Calculated properties

[r²SCAN] BaMg₈Al₄ in I4/mmm, Cd replacing Mg (10-fold site), 1/32 substitution: density of states within about 0.4 eV of the Fermi level = 0.360 states/eV per atom
[r²SCAN+rVV10] Hf2Ti5N7 in R-3m, P substituting for N (site 4 of 4), 4.76% P: density of states within about 0.4 eV of the Fermi level = 0.386 states/eV per atom
[r²SCAN+rVV10] MgMoF₆ in C2/m: largest spin moment on one atom = 1.258 μB
[rev-vdW-DF2] ZrNiGe in P4/nmm, (001) surface plane, t_film = 12.8 Å: work function = 3.37 eV
[rev-vdW-DF2] Cd₂HgS₂Se in Imm2, (010) surface plane, t_film = 6.3 Å (remark: doubtful: it includes the strain energy of another functional's geometry): surface energy = 0.44 J/m²
[SevenNet-l3i5 (machine-learned potential)] LiMn₃Pt₄Sn₄ in P4̄3m: volume = 20.1 Å³ per atom
[HSE] Zr₈C₅N₃ in R3̄m, O replacing N, 1/6 substitution: density of states within about 0.4 eV of the Fermi level = 0.201 states/eV per atom
[HSE] 2H-WTe₂, Zr replacing W, 1/8 substitution (remark: doubtful: it includes the strain energy of another functional's geometry): substitution energy = -1.53 eV
[r²SCAN] BiInS₃ in Pnma, Cd replacing Bi, 1/8 substitution: lattice constant a = 9.462 Å, lattice constant b = 3.923 Å, lattice constant c = 13.04 Å, mean distance from the doped site to its 6 nearest neighbours = 2.846 Å, change in volume per atom = -1.359 %
[PBEsol+DMFT] CoRh₂Te₄, (001) film, thickness ≈ 12 Å, indices referred to the ordered cell: largest lasting moment of a d shell in the paramagnet = 0.303 μB, largest instantaneous moment of a d shell = 1.392 μB, mass enhancement of the quasiparticles = 1.253
[MACE-MPA-0+D3(BJ) (machine-learned potential)] InAl₃As₂Sb₂ in R3m, (112̄0) surface plane, t_film = 8.5 Å: surface energy = 0.69 J/m²
[HSE] Cd₄AsSe₂I in I4̄2m, neutral I-on-As antisite defect, 32-atom cell, chemical potentials of the pure elements (remark: doubtful: it includes the strain energy of another functional's geometry): defect formation energy = 1.95 eV
[r²SCAN] MnFeBr₄ in R3̄m, Te replacing Br (next to 3 Mn), 1/16 substitution: net spin moment of the cell = 35.07 μB, largest spin moment on one atom = 4.593 μB
[r²SCAN+rVV10] h-BN, sheet, 2-layer: ionization potential = 6.07 eV
[r²SCAN+rVV10] ilmenite-type CaSnO₃, Ir replacing Ca, 1/8 substitution: substitution energy = 9.13 eV
[HSE] ordered Sc₀.₇₅Al₀.₂₅N in Pmmn: calculated band gap = 1.35 eV
[GGA-PBEsol] GaAl₃PAs₃ in P3m1, Ge replacing P, 1/4 substitution: substitution energy = 2.04 eV
[LDA] ordered Cd₀.₇₅Hg₀.₂₅Se in Pmn2₁: volume = 27.7 Å³ per atom
[PET-OMAD-S (machine-learned potential)] LaIrAl in Pnma: volume = 20.5 Å³ per atom
[WC] SrLa₂ in P3̄m1 (remark: doubtful: it includes the strain energy of another functional's geometry): energy of formation = 0.12 eV per atom
[HSEsol] Na2Li2PbSb2, (10-11) film, about 8 Å thick (on the ordered crystal's own axes): ionization potential = 3.93 eV
[r²SCAN+D3(BJ)] Hf₄Ni₄Bi₃Sb in Fmm2 (remark: doubtful: the average over energy may be far from the value at the Fermi level itself, and can even change the other way): density of states within about 0.4 eV of the Fermi level = 0.544 states/eV per atom
[MACE-MPA-0 (machine-learned potential)] Pd₃Au₈ in C2/m, Hg replacing Au (site 3 of 4), 1/24 substitution: substitution energy = -0.05 eV
[r²SCAN] TaNb₃V₂C₃ in P3m1: density of states within about 0.4 eV of the Fermi level = 0.455 states/eV per atom